We ran optB86b-vdW on Zr substituting for Pt in Sn3PtS3Se5 (P3m1) (1 in 4) and found that its calculated largest E$_g$ near the Fermi energy is 0.529 eV and its calculated energy gap between occupied and unoccupied states is 0.529 eV.